compound, functional, remark, result
amorphous Zr54Ta27Ti19 oxide, r2SCAN with HSE06's shift, a learned potential made the glass, computed Tauc band gap 4.53 eV; refractive index (633 nm) 2.186
a-Hf₂₂Si₈.₂Al₇.₁O₄₆.₄N₁₆.₃, r2SCAN with HSE06's shift, a learned potential made the glass, computed Tauc band gap 4.05 eV; refractive index (633 nm) 2.098
a-Sn₁₆.₂In₉.₈Al₇.₅Zn₄.₁O₆₂.₄, r2SCAN with HSE06's shift, a learned potential made the glass, computed Tauc band gap 2.52 eV; refractive index (633 nm) 2.002
a-Ge₁₄.₅Bi₁₄.₁La₈.₅O₆₂.₉, r2SCAN with HSE06's shift, a learned potential made the glass, computed Tauc band gap 3.80 eV; refractive index (633 nm) 2.090
a-AgSe (atomic ratio Ag:Se = 9:91), r2SCAN with HSE06's shift, "a learned potential made the glass; this method failed a lab check: Tauc gap, between like materials", computed Tauc band gap 1.06 eV
amorphous Sn74Si26 oxide, r2SCAN with HSE06's shift, a learned potential made the glass, computed Tauc band gap 2.83 eV; refractive index (633 nm) 1.918
amorphous Al89Zr11 oxynitride with 20% N, r2SCAN with HSE06's shift, a learned potential made the glass, computed Tauc band gap 4.60 eV; refractive index (633 nm) 1.840
amorphous Si82Al10Y8 oxide, r2SCAN with HSE06's shift, a learned potential made the glass, computed Tauc band gap 6.70 eV; refractive index (633 nm) 1.514
a-Hf₁₉.₉Ti₈.₆Y₅.₈O₆₅.₇, r2SCAN with HSE06's shift, a learned potential made the glass, computed Tauc band gap 4.51 eV; refractive index (633 nm) 2.136
a-Ta₁₉Ba₁₆.₈O₆₄.₂, r2SCAN with HSE06's shift, a learned potential made the glass, computed Tauc band gap 5.32 eV; refractive index (633 nm) 1.892
a-Si₂₀.₁B₁₄.₁K₃O₆₂.₈, r2SCAN with HSE06's shift, a learned potential made the glass, computed Tauc band gap 7.63 eV; refractive index (633 nm) 1.459
a-Hf₂₃.₆Pb₉.₁Si₃.₆O₆₃.₆, r2SCAN with HSE06's shift, a learned potential made the glass, computed Tauc band gap 3.77 eV; refractive index (633 nm) 2.126
a-Si₂₈.₃B₃.₉Li₃.₆O₆₄.₂, r2SCAN with HSE06's shift, a learned potential made the glass, computed Tauc band gap 7.54 eV; refractive index (633 nm) 1.465
a-In₁₆.₉Si₁₀.₂W₆.₈O₆₆.₁, r2SCAN with HSE06's shift, a learned potential made the glass, computed Tauc band gap 4.11 eV; refractive index (633 nm) 1.866
a-GeTeSe (atomic ratio Ge:Te:Se = 31:21:48), r2SCAN with HSE06's shift, "a learned potential made the glass; this method failed a lab check: Tauc gap, between like materials", computed Tauc band gap 1.12 eV
a-La₁₇.₉Nb₁₁.₄Hf₅.₂O₆₅.₆, r2SCAN with HSE06's shift, a learned potential made the glass, computed Tauc band gap 4.64 eV; refractive index (633 nm) 2.082
a-Al₂₀.₁Hf₉.₇Si₄.₅Y₃O₆₂.₈, r2SCAN with HSE06's shift, a learned potential made the glass, computed Tauc band gap 5.88 eV; refractive index (633 nm) 1.816
amorphous Al34Ti13Te53 oxide, r2SCAN with HSE06's shift, a learned potential made the glass, computed Tauc band gap 3.70 eV; refractive index (633 nm) 2.006
amorphous Al52Ca25P23 oxide, r2SCAN with HSE06's shift, a learned potential made the glass, computed Tauc band gap 6.35 eV; refractive index (633 nm) 1.615
a-Sn₂₇.₅Al₃.₉Zn₃.₉O₆₄.₇, r2SCAN with HSE06's shift, a learned potential made the glass, computed Tauc band gap 2.28 eV; refractive index (633 nm) 2.050
a-Al₃₂Y₈O₆₀, r2SCAN with HSE06's shift, a learned potential made the glass, computed Tauc band gap 5.67 eV; refractive index (633 nm) 1.730
amorphous Hf57La43 oxynitride with 39% N, r2SCAN with HSE06's shift, a learned potential made the glass, computed Tauc band gap 3.23 eV; refractive index (633 nm) 2.347
amorphous Ge32As13Se45S10, r2SCAN with HSE06's shift, "a learned potential made the glass; this method failed a lab check: Tauc gap, between like materials", computed Tauc band gap 1.41 eV
amorphous Pb36Al34Hf30 oxide, r2SCAN with HSE06's shift, a learned potential made the glass, computed Tauc band gap 3.66 eV; refractive index (633 nm) 2.098